Q: What does DFT-r2SCAN give for GaLi3 (No. 225)?
A: The density ρ is 2.361 g cm⁻³, the mean nearest-neighbor separation is 2.745 Å, the cell parameter a is 6.339 Å and the mean distance between the gallium site and the 8 closest atoms is 2.745 Å.

Task: estimate the DFT-PBEsol result for rutile SnO2 (remark: doubtful).
Answer: relative permittivity εr (electronic contribution, averaged over directions) 4.698 and n∞ (orientational average) 2.168
When it is measured, the electronic permittivity is 4.1 (approximate value) and the refractive index is 2.006 (rutile).

Task: estimate the DFT-r2SCAN result for InSc2YN4 (No. 65) (under biaxial strain of +0.5% in the (001) plane).
Answer: cell parameter a 6.552 Å, b lattice parameter 9.426 Å, c 3.292 Å, density ρ 5.712 g cm⁻³, mean nearest-neighbor separation 2.318 Å and shortest bond length from Sc to its first coordination sphere 2.322 Å

Q: What does r²SCAN+D3(BJ) give for 4H-SnS2 (ε_[11-20] = -1.2%, uniaxial)?
A: The average strain perpendicular to the loading direction is 0.322 %.

Q: What does r²SCAN+D3(BJ) give for InSbS3 (No. 12) (remark: without LO-TO splitting)?
A: The top zone-centre optical mode is 322 cm-1.

Task: estimate the DFT-r2SCAN result for Zn2GeSiN4 (I-4) (-2% biaxial strain in the (001) plane).
Answer: cell parameter a 4.410 Å, c 8.709 Å, density ρ 5.636 g cm⁻³, mean nearest-neighbor separation 1.826 Å, shortest bond length from Zn to its first coordination sphere 2.016 Å and d_max from Zn to its first coordination shell 2.021 Å

Q: What does DFT-PBEsol give for InLi2AsS4 (No. 121)?
A: The K0 is 28 GPa.

Q: What does DFT-HSE06 give for GaPtNb (No. 216) (ε_[001] = +2%, uniaxial)?
A: The calculated Eg is 0.93 eV.